DFT results

At the SevenNet-l3i5 (machine-learned potential) level, trigonal Gd8O8SeS3 [P-3m1, no. 164] shows a θ_D^el of 336.9 K.